CrPdFe2Ni2 in Imm2 | DFT (r2SCAN) (remark: not the ground state; doubtful: two programs disagree under PBEsol) | ΔHf: 0.08 eV per atom
La2Cu2GeAl in P-6m2 | PET-OMat-S (machine-learned potential) (remark: without LO-TO splitting) | top zone-centre optical mode: 262 cm⁻¹